Computed values

gas-phase dissociative electron attachment e⁻ + Pt(OH)(dmap) → Pt(OH) + dmap⁻, dmap: 1-dimethylamino-2-propoxo by r2SCAN-D4//ωB97X-D3(BJ) (remark: not checked against measurements) => thermodynamic energy threshold E_thr at 0 K 2.40 eV
gas-phase ion-pair formation e⁻ + HfI(NMe2)3 → HfI(NMe2)2⁻ + NMe2⁺ (rearranged) + e⁻ by B2GP-PLYP-D3(BJ)//ωB97X-D3(BJ) (remark: not checked against measurements) => thermodynamic energy threshold E_thr at 0 K 9.58 eV
gas-phase dissociative ionization e⁻ + VCp(OH) → V(OH) + Cp⁺ + 2 e⁻ by r2SCAN-D4//ωB97X-D3(BJ) (remark: not checked against measurements) => thermodynamic energy threshold E_thr at 0 K 12.65 eV
the gas-phase dissociative ionization e⁻ + NiMe2(tmeda) → NiMe2 + tmeda⁺ + 2 e⁻, tmeda: tetramethylethylenediamine by PBE0-D3(BJ)//ωB97X-D3(BJ) (remark: not checked against measurements; a ground state's spin is unsure) => thermodynamic energy threshold E_thr at 0 K 8.43 eV
gas-phase ion-pair formation e⁻ + InH(NMe2)2 → InH(NMe2)⁻ + NMe2⁺ (rearranged) + e⁻ by CCSD(T)//ωB97X-D3(BJ) (remark: not checked against measurements) => thermodynamic energy threshold E_thr at 0 K 6.63 eV
gas-phase dissociative electron attachment e⁻ + SnMe(OMe)2 → Sn(OMe)2⁻ + CH3 by CCSD(T)//ωB97X-D3(BJ) (remark: not checked against measurements) => thermodynamic energy threshold E_thr at 0 K 0.06 eV
the gas-phase dissociative electron attachment e⁻ + La(SiMe3)Cl2 → La(SiMe3)Cl + Cl⁻ by B2GP-PLYP-D3(BJ)//ωB97X-D3(BJ) (remark: not checked against measurements) => thermodynamic energy threshold E_thr at 0 K 1.93 eV
gas-phase dissociative electron attachment e⁻ + Y(iPr)Cl2 → Y(iPr)Cl + Cl⁻ by ωB97M-V//ωB97X-D3(BJ) (remark: not checked against measurements) => thermodynamic energy threshold E_thr at 0 K 1.86 eV
gas-phase dissociative electron attachment e⁻ + Sc(vinyl)3 → Sc(vinyl)2⁻ (rearranged) + C2H3 by CCSD(T)//ωB97X-D3(BJ) (remark: not checked against measurements; spin-contaminated) => thermodynamic energy threshold E_thr at 0 K 3.14 eV
the gas-phase dissociative ionization e⁻ + ScCl2(OSiMe3) → ScCl(OSiMe3)⁺ (rearranged) + Cl + 2 e⁻ by PBE0-D3(BJ)//ωB97X-D3(BJ) (remark: not checked against measurements) => thermodynamic energy threshold E_thr at 0 K 11.22 eV
gas-phase dissociative ionization e⁻ + Sn(hmds)(OH) → Sn(OH) + hmds⁺ (rearranged) + 2 e⁻, hmds: bis(trimethylsilyl)amido by r2SCAN-D4//ωB97X-D3(BJ) (remark: not checked against measurements) => thermodynamic energy threshold E_thr at 0 K 9.11 eV
HfCl3⁻ formation through loss of neutral NCO in DEA to gaseous HfCl3(NCO) by CCSD(T)//ωB97X-D3(BJ) (remark: not checked against measurements) => thermodynamic energy threshold E_thr at 0 K 4.00 eV
Fe(CO)4⁻ formation through loss of neutral CO in DEA to gaseous Fe(CO)5 by CCSD(T)//ωB97X-D3(BJ) (remark: not checked against measurements; some of this molecule's thresholds have a large triples correction; spin-contaminated) => thermodynamic energy threshold E_thr at 0 K -0.51 eV
gas-phase dissociative ionization e⁻ + CoCp(CO)(py) → CoCp(CO)⁺ + pyridine + 2 e⁻, py: pyridine by ωB97M-V//ωB97X-D3(BJ) (remark: not checked against measurements; a ground state's spin is unsure) => thermodynamic energy threshold E_thr at 0 K 7.84 eV
gas-phase ion-pair formation e⁻ + Sn(OEt)4 → Sn(OEt)3⁻ + OEt⁺ (rearranged) + e⁻ by ωB97M-V//ωB97X-D3(BJ) (remark: not checked against measurements) => thermodynamic energy threshold E_thr at 0 K 6.27 eV
gas-phase dissociative electron attachment e⁻ + Co(NH2)(iPr-amd) → Co(iPr-amd)⁻ + NH2, iPr-amd: N,N'-diisopropylacetamidinato by B2GP-PLYP-D3(BJ)//ωB97X-D3(BJ) (remark: not checked against measurements; a ground state's spin is unsure) => thermodynamic energy threshold E_thr at 0 K 3.38 eV
gas-phase reaction e + Cr(C6H6)(CO)2 → C6H6⁺ + Cr(CO)2 + 2e by r2SCAN-D4//ωB97X-D3(BJ) (remark: not checked against measurements; a ground state's spin is unsure) => thermodynamic energy threshold E_thr at 0 K 11.31 eV
the gas-phase dissociative electron attachment e⁻ + WF4Cl2 → WF3Cl2 + F⁻ by CCSD(T)//ωB97X-D3(BJ) (remark: not checked against measurements; some of this molecule's thresholds have a large triples correction) => thermodynamic energy threshold E_thr at 0 K 1.00 eV
gas-phase dissociative ionization e⁻ + V(vinyl)4 → V(vinyl)3 + C2H3⁺ + 2 e⁻ by B2GP-PLYP-D3(BJ)//ωB97X-D3(BJ) (remark: not checked against measurements) => thermodynamic energy threshold E_thr at 0 K 11.05 eV
e⁻ + ZrCl3(hmds) → ZrCl3⁻ + hmds (gas-phase DEA), hmds: bis(trimethylsilyl)amido by ωB97M-V//ωB97X-D3(BJ) (remark: not checked against measurements; a ground state's spin is unsure) => thermodynamic energy threshold E_thr at 0 K 3.21 eV
gas-phase dissociative ionization e⁻ + Zr(NMe2)2 → Zr(NMe2) + NMe2⁺ (rearranged) + 2 e⁻ by B2GP-PLYP-D3(BJ)//ωB97X-D3(BJ) (remark: not checked against measurements; a ground state's spin is unsure) => thermodynamic energy threshold E_thr at 0 K 9.59 eV
gas-phase dissociative electron attachment e⁻ + SiCl3(hfac) → SiCl2(hfac) + Cl⁻, hfac: hexafluoroacetylacetonato by r2SCAN-D4//ωB97X-D3(BJ) (remark: not checked against measurements) => thermodynamic energy threshold E_thr at 0 K -1.27 eV
gas-phase ion-pair formation e⁻ + V(NMe2)3 → V(NMe2)2⁻ + NMe2⁺ (rearranged) + e⁻ by PBE0-D3(BJ)//ωB97X-D3(BJ) (remark: not checked against measurements; a ground state's spin is unsure) => thermodynamic energy threshold E_thr at 0 K 8.48 eV
gas-phase dissociative ionization e⁻ + Sn(OEt)4 → Sn(OEt)3⁺ + OEt + 2 e⁻ by ωB97M-V//ωB97X-D3(BJ) (remark: not checked against measurements; a structure keeps a stray imaginary mode) => thermodynamic energy threshold E_thr at 0 K 10.40 eV